compound & system & functional & remark & result \\
\hline
amorphous In-Ga-Zn oxide (In:Ga:Zn = 1:3:2) & O atom (neighbours Ga at 1.82 Å (which has 4 O), Ga at 1.83 Å (4 O), Zn at 2.06 Å (4 O); 3.9 Å from the defect) at an O vacancy (charge 0; the missing O was bonded to 1 In, 1 Ga and 1 Zn; nearest metals Zn at 1.7 Å, In at 2.0 Å, Ga at 2.6 Å, Zn at 3.2 Å and Ga at 3.6 Å) & LAK on r2SCAN geometries & such values missed their lab check; a learned potential made the glass & oxygen-17 quadrupolar coupling C_Q 4.13 MHz; EFG asymmetry parameter η 0.71 \\
amorphous In-Ga-Zn oxide (In:Ga:Zn = 1:2:1) & O atom (bonded to 1 In and 2 Ga; 3.08 Å from the defect) at interstitial H (charge -1; as H on metal; nearest metals Zn at 1.7 Å, Ga at 1.9 Å, Ga at 2.5 Å, Ga at 2.8 Å and Zn at 3.1 Å) & HSE06 on r2SCAN geometries & such values missed their lab check; a learned potential made the glass; usually not the lowest form at this charge; includes a lasting rearrangement of the glass & oxygen-17 quadrupolar coupling C_Q 5.79 MHz \\
a-In–Ga–Zn–O with cation ratio In:Ga:Zn = 1:1:2 & O atom (bonded to 1 Ga and 2 Zn; 3.10 Å from the defect) at an O vacancy (charge +2; the missing O was bonded to 1 In, 1 Ga and 2 Zn; nearest metals Zn at 1.7 Å, In at 2.3 Å, Ga at 2.5 Å, Zn at 3.1 Å and Zn at 3.3 Å) & LAK on r2SCAN geometries & such values missed their lab check; a learned potential made the glass; includes a lasting rearrangement of the glass & oxygen-17 quadrupolar coupling C_Q 5.78 MHz \\
amorphous InGaZnO4 (a-InGaZnO4) & O atom (bonded to 1 Ga and 3 Zn; 2.94 Å from the defect) at an O vacancy holding one H (charge -1; as H on metal; the missing O was bonded to 1 In, 1 Ga and 1 Zn; nearest metals In at 1.6 Å, Ga at 1.7 Å, Zn at 2.5 Å, Zn at 2.7 Å and Ga at 3.7 Å) & r2SCAN meta-GGA & such values missed their lab check; a learned potential made the glass; metals trap two of the electrons, and in HSE06 such forms are almost never as stable as charge +1 & oxygen-17 quadrupolar coupling C_Q -2.15 MHz; EFG asymmetry parameter η 0.06 \\
amorphous In-Ga-Zn oxide (In:Ga:Zn = 4:2:3) & O atom (bonded to 3 In; 3.84 Å from the defect) at an O vacancy (charge 0; the missing O was bonded to 3 In; nearest metals In at 1.6 Å, In at 2.0 Å, In at 2.2 Å, Ga at 3.0 Å and Zn at 3.2 Å) & LAK on r2SCAN geometries & such values missed their lab check; a learned potential made the glass & oxygen-17 quadrupolar coupling C_Q 5.59 MHz \\
a-In–Ga–Zn–O with cation ratio In:Ga:Zn = 10:1:1 & O atom (bonded to 3 In; 3.96 Å from the defect) at interstitial H (charge -1; as a hydroxyl; nearest metals In at 2.6 Å, Ga at 2.7 Å, In at 2.7 Å, In at 2.7 Å and In at 2.8 Å) & LAK on r2SCAN geometries & such values missed their lab check; a learned potential made the glass; it may ionize in a larger cell; metals trap two of the electrons, and in HSE06 such forms are almost never as stable as charge +1 & oxygen-17 quadrupolar coupling C_Q 4.15 MHz \\
amorphous In-Zn mixed oxide with a molar In-to-Zn ratio of 5:1 & O atom (bonded to 4 In; 2.92 Å from the defect) at an O vacancy holding two H (charge 0; as two H on metals; the missing O was bonded to 3 In; nearest metals In at 2.0 Å, In at 2.1 Å, In at 2.3 Å, In at 2.8 Å and In at 3.3 Å) & LAK on r2SCAN geometries & such values missed their lab check; a learned potential made the glass; the sign means little, as η is near 1 & oxygen-17 quadrupolar coupling C_Q 1.05 MHz \\
a-In–Ga–Zn–O with cation ratio In:Ga:Zn = 1:4:1 & O atom (bonded to 2 Ga and 1 Zn at 1.86 to 1.96 Å), quenched, defect-free, sample ID 1 & LAK on r2SCAN geometries & such values missed their lab check; a learned potential made the glass & oxygen-17 quadrupolar coupling C_Q 5.75 MHz \\
amorphous In-Ga oxide (In:Ga = 1:1) & O atom (bonded to 1 In and 2 Ga; 2.73 Å from the defect) at an O vacancy holding two H (charge +2; as one H on metal and a hydroxyl; the missing O was bonded to 1 In and 2 Ga; nearest metals Ga at 1.8 Å, Ga at 1.9 Å, In at 2.4 Å, Ga at 3.4 Å and In at 3.8 Å) & HSE06 on r2SCAN geometries & such values missed their lab check; a learned potential made the glass & oxygen-17 quadrupolar coupling C_Q 4.44 MHz \\
amorphous In-Zn mixed oxide with a molar In-to-Zn ratio of 2:1 & O atom (bonded to 3 In; 3.10 Å from the defect) at interstitial H (charge -1; as H on metal; nearest metals In at 1.9 Å, In at 2.1 Å, In at 3.6 Å, In at 3.7 Å and In at 3.8 Å) & HSE06 on r2SCAN geometries & such values missed their lab check; a learned potential made the glass; usually not the lowest form at this charge & oxygen-17 quadrupolar coupling C_Q 4.10 MHz \\
a-In–Ga–Zn–O with cation ratio In:Ga:Zn = 2:1:1 & O atom (bonded to 2 In and 1 Ga; 2.81 Å from the defect) at an O vacancy holding two H (charge +2; as one H on metal and a hydroxyl; the missing O was bonded to 3 In and 1 Zn; nearest metals Zn at 1.8 Å, In at 2.1 Å, In at 2.4 Å, In at 2.4 Å and Ga at 3.8 Å) & HSE06 on r2SCAN geometries & such values missed their lab check; a learned potential made the glass & oxygen-17 quadrupolar coupling C_Q 5.76 MHz \\
a-In–Ga–Zn–O with cation ratio In:Ga:Zn = 5:1:6 & O atom (bonded to 1 Ga and 3 Zn; 3.50 Å from the defect) at an O vacancy (charge 0; the missing O was bonded to 2 In and 2 Zn; nearest metals In at 1.6 Å, Zn at 1.8 Å, Zn at 2.1 Å, In at 2.3 Å and Ga at 3.7 Å) & LAK on r2SCAN geometries & such values missed their lab check; a learned potential made the glass & oxygen-17 quadrupolar coupling C_Q -2.28 MHz \\
a-In–Ga–Zn–O with cation ratio In:Ga:Zn = 3:1:2 & O atom (of a hydroxyl; neighbours In at 2.21 Å (which has 5 O), In at 2.26 Å (6 O), In at 2.37 Å (6 O); H at 0.966 Å; 0.97 Å from the defect) at interstitial H (charge +1; as a hydroxyl; nearest metals Ga at 2.7 Å, In at 2.8 Å, In at 2.8 Å, In at 2.8 Å and Zn at 2.9 Å) & HSE06 on r2SCAN geometries & such values missed their lab check; a learned potential made the glass; includes a lasting rearrangement of the glass & oxygen-17 quadrupolar coupling C_Q -6.93 MHz; EFG asymmetry parameter η 0.17 \\